First-principles data

| Formula | Symmetry | Method | Remark | top zone-centre optical mode [cm⁻¹] |
|---|---|---|---|---|
| orthorhombic HgCaSrAs₂ | Cmc2₁ | MACE-MPA-0 (machine-learned potential) | without LO-TO splitting | 216 |
| tetragonal NiYP₂ | I-4m2 | PBEsol | without LO-TO splitting | 391 |
| tetragonal W₃V₃N₄ | P4mm | PET-MAD-S 1.6 (machine-learned potential) | without LO-TO splitting | 645 |
| tetragonal Cu₂Au₃ | I4/mmm | EAM (force field) | without LO-TO splitting | 211 |
| orthorhombic Pd₂PtZr | Cmcm | PET-MAD-S 1.6 (machine-learned potential) | without LO-TO splitting | 185 |
| TiCu4 | I4/m | PET-OMAD-S (machine-learned potential) | without LO-TO splitting | 260 |
| hexagonal SnTa₄C₂As | P-6m2 | PET-MAD-S 1.6 (machine-learned potential) | without LO-TO splitting | 561 |
| tetragonal PdTi₂Si₂ | P4/mbm | MACE-MPA-0 (machine-learned potential) | without LO-TO splitting | 369 |
| BaScAs | P4/nmm | PET-MAD-S 1.6 (machine-learned potential) | without LO-TO splitting | 282 |
| Fe4Pt3Pd2 | C2/m | SevenNet-l3i5 (machine-learned potential) | doubtful: it relaxed to a cell whose proportions differ from the given one's by over 8%; without LO-TO splitting | 235 |
| NaFeO6I | P312 | PBEsol | without LO-TO splitting | 679 |
| Au3Ag2In | Pmmn | PBEsol | without LO-TO splitting | 162 |
| tetragonal AlCu₂Co₂ | I4/mmm | EAM (force field) | without LO-TO splitting | 301 |
| FeRh2Pt | I-4m2 | SevenNet-0 (machine-learned potential) | without LO-TO splitting | 196 |
| trigonal ZnLiNaTe₂ | P3m1 | PBEsol | without LO-TO splitting | 346 |
| Y5SbBi4 | Immm | SevenNet-l3i5 (machine-learned potential) | without LO-TO splitting | 149 |
| tetragonal Zn₂CuTa | P4/mmm | MACE-MPA-0 (machine-learned potential) | without LO-TO splitting | 199 |
| RhClI2 | C2/m | PET-MAD-S 1.6+D3(BJ) (machine-learned potential) | without LO-TO splitting | 268 |
| tetragonal Al₂Co₃Mo | P4/mmm | PBEsol | without LO-TO splitting | 388 |
| tetragonal Sn₆Ni₄Ca | I-42m | MACE-MPA-0 (machine-learned potential) | without LO-TO splitting | 216 |
| La2Fe2Al2C | C2/m | MACE-MPA-0 (machine-learned potential) | doubtful: it relaxed to a cell whose proportions differ from the given one's by over 8%; without LO-TO splitting | 815 |
| tetragonal Li₂RbF₃ | I4/mmm | PET-MAD-S 1.6 (machine-learned potential) | without LO-TO splitting | 465 |
| monoclinic In₃Au₄Pd₂ | C2/c | PET-OMat-S (machine-learned potential) | without LO-TO splitting | 155 |
| orthorhombic GaY₃Se₂ | Immm | PBEsol | without LO-TO splitting | 210 |
| tetragonal In₂GeS | I-42d | PET-OMAD-S (machine-learned potential) | without LO-TO splitting | 241 |
| monoclinic Pb₆S₂SeTe₃ | C2/m | PET-MAD-S 1.6 (machine-learned potential) | without LO-TO splitting | 157 |
| orthorhombic Ni₂PdB | Cmcm | PET-OMat-S (machine-learned potential) | without LO-TO splitting | 537 |
| CaNiAl | Pbcm | SevenNet-l3i5 (machine-learned potential) | without LO-TO splitting | 339 |
| ZrNiSi | Imm2 | PBEsol | without LO-TO splitting | 404 |
| Fe5GaAl4 | P4/mmm | r2SCAN | doubtful: it relaxed to a cell whose proportions differ from the given one's by over 8%; without LO-TO splitting | 392 |
| orthorhombic Pd₂PtHf | Cmcm | PBEsol | without LO-TO splitting | 213 |
| tetragonal AuAgFr₂Cl₆ | I4/mmm | PET-MAD-S 1.6 (machine-learned potential) | without LO-TO splitting | 313 |